Crystal, Symmetry, Case, Theory, Remark, Result
SnPt5P, "P4/mmm, no. 123", -, GGA-PBEsol, -, average DOS within approximately ±0.2 eV of the Fermi level 0.359 states/eV per atom; modulus of rigidity (Hill average) 43.95 GPa; Young's modulus (Voigt–Reuss–Hill average) 123.9 GPa; stiffness matrix element C11 296.9 GPa; stiffness matrix element C12 246.9 GPa; stiffness matrix element C13 163.1 GPa
PdPt6Fe, "Pmm2, no. 25", with the lattice vectors of FeCo6Pd, HISS, -, theoretical Eg 0.00 eV
Sn3Bi4O12, "I4/mmm, no. 139", with the lattice vectors of Bi4Ti3O12, r2SCAN+D3(BJ), -, orientationally averaged effective hole mass (harmonic average) 1.214 m₀
Nb2FeS6, "Cm, no. 8", -0.8% strain applied along the [010] axis, r2SCAN+rVV10, doubtful, orientationally averaged effective hole mass (harmonic average) 3.433 m₀
Zn2Ag2Cd3P4, "P-3m1, no. 164", -, GGA-PBEsol, -, theoretical Eg 0.00 eV
In4GaScAs6, Pmm2, -, r²SCAN, -, electron effective mass m* 0.09 m₀
C8H20AsLiO4, "C2/c, no. 15", at 9 gigapascals, GW (G₀W₀@r2SCAN), -, theoretical Eg 1.67 eV
NbTiPbBaO6, "I4/mmm, no. 139", at 3 gigapascals, r²SCAN, -, volume change -1.560 %
CsCl3, "R-3m, no. 166", -, r²SCAN, -, electron effective mass m* 2.57 m₀
Co2Pt2Ni, Imm2, "-2.25% biaxial strain in the (001) plane, other dimensions held", GGA-PBEsol, -, "average DOS within approximately ±0.2 eV of the Fermi level 1.108 states/eV per atom; DOS spin polarization near EF -49.97 %; largest atomic spin magnetic moment 1.736 μ_B; average in-plane normal stress (+ tensile, − compressive) -14.36 GPa"
Hg3STe2, "C2, no. 5", ordered C2 structure with 48% unlike-atom pairs, HSE06, -, volumetric mass density 7.423 g/cm3; average nearest-neighbor distance ⟨dNN⟩ 2.521 Å; a 21.81 Å; b 4.749 Å; lattice parameter c 8.210 Å; β (conventional cell) 110.7 °
TiAg2F6, "P-31m, no. 162", -, PET-MAD-S 1.6+D3(BJ) (machine-learned potential), -, volume 14.2 A^3/atom
1T-VTe2, "P-3m1, no. 164", -, r2SCAN+rVV10, -, average DOS within approximately ±0.2 eV of the Fermi level 0.730 states/eV per atom; average band velocity magnitude at EF 2.470 10⁵ m/s; DOS spin polarization near EF 73.45 %; largest atomic spin magnetic moment 1.612 μ_B
Al2MgSe4, "Ima2, no. 46", ordered variant in Ima2, HSE06, -, volumetric mass density 3.727 g/cm3; average nearest-neighbor distance ⟨dNN⟩ 2.401 Å; a 7.985 Å; b 8.035 Å; lattice parameter c 10.95 Å
CoCuK2H6, "P-3m1, no. 164", -, MACE-MPA-0 (machine-learned potential), -, volume 12.8 A^3/atom
WY6Se12, "R-3, no. 148", -, r²SCAN, -, electron effective mass m* 0.68 m₀